DFT results

Formula & Symmetry & Method & Result \\
\hline
NpInMg$_2$O$_6$ & R3 & r2SCAN & effective mass of electrons 43.00 mₑ \\
La2Mg3Zn3 & R3m & r2SCAN & volume per atom 23.0 Å³ per atom \\
Cu$_3$Ga$_2$Se$_6$O$_{18}$ & P2$_1$/c & r2SCAN+U & Néel temperature 29 K; mean-field ordering temperature 83 K; Curie-Weiss temperature θ$_{CW}$ -40 K; energy width of the spin-wave spectrum 60 meV; spin-wave velocity v$_{sw}$ (maximum) 8.6 km/s \\
C$_{15}$H$_{14}$O$_5$ & P2$_1$ & r2SCAN+rVV10 & b-axis hole mass m$_h$,b 14 mₑ \\
In3SbTe6 & P21/m & r2SCAN+rVV10 & dE_g/dP -64.9 meV/GPa; calculated bandgap volume deformation potential α$_V$ 1.44 eV; calculated logarithmic volume derivative of the minimum direct bandgap 0.39 eV; bulk modulus B 22.2 GPa \\
PdSbTe & P3m1 & r2SCAN & ΔE$_f$ -0.30 eV/atom \\
C7H8ClN3O4S2 & P21 & r2SCAN+rVV10 & 2p orbital population per N atom (occupied states) 3.9; occupied N 2p band center relative to the valence band maximum -5.37 eV; 3p orbital population per S atom (occupied states) 1.5; occupied S 3p band center relative to the valence band maximum -7.76 eV; 3p orbital population per Cl atom (occupied states) 5.0; occupied Cl 3p band center relative to the valence band maximum -3.42 eV \\
C16H40Br6Mg4O5 & I-4 & r2SCAN+rVV10 & calculated bandgap energy 5.66 eV \\
ZnRhFeTa & F$\bar{4}$3m & r2SCAN & absorption cross section per unit volume of a small sphere in water from 400 to 700 nm 9.9 μm²/μm³; absorption cross section per unit volume of a small sphere in water from 700 to 1350 nm 4.9 μm²/μm³ \\
TiCo2Pt & P4/mmm & r2SCAN & absorption cross section per unit volume of a small sphere in water from 400 to 700 nm 7.4 μm²/μm³; absorption cross section per unit volume of a small sphere in water from 700 to 1350 nm 1.9 μm²/μm³ \\
Ga$_6$PdSr & P4/mmm & r2SCAN & magnitude of e²qQ/h at the Pd site 24.1 MHz; highest NQR transition frequency for Pd 7.23 MHz \\
BaLa(BO3)2 & R-3 & r2SCAN & ω$_p$ 0.90 eV; rms electron group velocity at E$_F$ 0.85 ×10⁵ m/s; ρλ 57.0 ×10⁻¹⁶ Ω m²; minimum plasma frequency 0.64 eV; max. plasma freq. 1.00 eV; figure of merit ρλ along the optimal transport axis 47.5 ×10⁻¹⁶ Ω m² \\
In$_3$Ta$_2$Sc$_4$C$_3$ & C2/c & r2SCAN & ΔE$_f$ -0.69 eV/atom \\
AlGaAuZr & Pmmm & r2SCAN & C$_{11}$ 194 GPa; C$_{12}$ 95.4 GPa; C$_{13}$ 81.3 GPa; C$_{22}$ 198 GPa; C$_{23}$ 108 GPa; C$_{33}$ 181 GPa \\
RhFeHf$_2$ & P4/mmm & r2SCAN & 5d orbital population per Hf atom (occupied states) 3.0; E$_F$-referenced center of mass of the occupied Hf 5d partial DOS -2.76 eV; 3d orbital population per Fe atom (occupied states) 6.9; E$_F$-referenced center of mass of the occupied Fe 3d partial DOS -1.71 eV; 4d orbital population per Rh atom (occupied states) 8.2; E$_F$-referenced center of mass of the occupied Rh 4d partial DOS -3.52 eV \\
LaInOSe2 & Aem2 & r2SCAN & effective mass of electrons 1.10 mₑ \\
ThIn$_2$Cl$_6$ & P2$_1$/c & r2SCAN+rVV10 & Th–Cl nearest-neighbor distance 2.68 Å; In–Cl nearest-neighbor distance 3.09 Å \\
Ga$_4$Sr$_3$Ge$_4$ & C2/m & r2SCAN & shear modulus μ 31.5 GPa; E 78.6 GPa; Poisson ratio (ν) 0.25; mass per unit volume 5.31 g/cm3; bulk modulus B 51.2 GPa; elastic anisotropy index Aᵁ 0.48 \\
C5H9ErN2O8 & C222_1, #20 & r2SCAN+rVV10 shifted to the HSE06 gap & long-wavelength index of refraction 1.59; optical dielectric constant 2.54; refractive index at a wavelength of 589 nm 1.61; long-wavelength Δn 0.059; birefringence at a wavelength of 589 nm 0.061; Abbe number 51 \\
Ba2NiFe10Sn2O22 & P-3m1 & r2SCAN+U & Fe–O nearest-neighbor distance 1.86 Å; Ni–O nearest-neighbor distance 2.05 Å; Sn–O nearest-neighbor distance 2.07 Å; Ba–O nearest-neighbor distance 2.89 Å \\
SnHfS$_3$ & P2$_1$/m & r2SCAN+rVV10 shifted to the HSE06 gap & refractive index n in the crystallographic c direction at λ = 589 nm 2.93; refractive index n$_b$ at 589 nm 3.57; refractive index at 589 nm normal to the bc plane 4.19 \\
Na2MnCl6 & R-3 & r2SCAN+U+rVV10 & N$_v$ at 300 K 3.1e+19 cm⁻³; VB1–VB2 splitting in the spin channel of the VBM 0.10 eV; energy separation between the spin-up and spin-down valence-band maxima 0.12 eV \\
NaPu(CO3)2 & Pmc21 & r2SCAN & ΔE$_f$ -2.19 eV/atom \\
KF$_6$H & C2/m & r2SCAN & hole effective mass at 10° from the c axis 6.0 mₑ; b-axis hole mass m$_h$,b 17 mₑ; hole effective mass at 10 degrees from the direction perpendicular to the bc plane 18 mₑ \\